Simulation summary

LDA predicts that Ga₂PAs in P3m1, no. 156 (-3% biaxial strain parallel to (0001)) has a theoretical band gap of 0.73 eV. In the lab, unstrained GaP0.5As0.5 (alloy, F-43m) shows a band gap of 2.05 eV.
GGA-PBEsol gives ZrHfC₂ in P4/mmm, no. 123 (same cell size and shape as ZrTiC₂) a density of states within about 0.2 eV of the Fermi level of 0.140 states/eV per atom.